Computed values

At the PBE+D3(BJ) level, ordered W0.25Mo0.75S2 in #44 (-2.25% biaxial strain in the (010) plane, other dimensions held) shows a calculated direct gap Eg,dir of 1.349 eV. According to PBEsol, LiSi2N3 in #36 has a lowest q = 0 optical phonon frequency ν_opt (minus sign if imaginary) of 252.3 cm^-1, a mean electronic dielectric constant ε∞ of 4.341 and a long-wavelength index of refraction (isotropic average) of 2.084.